Calculated properties

| Crystal | Symmetry | Functional | Remark | Energy of formation [eV/atom] |
|---|---|---|---|---|
| monoclinic La₄AuZn₂Al | No. 12 | r2SCAN+SOC | doubtful: it includes the strain energy of another functional's geometry | -0.48 |
| tetragonal NbV₅C₄ | No. 83 | RPA@r2SCAN | - | -0.28 |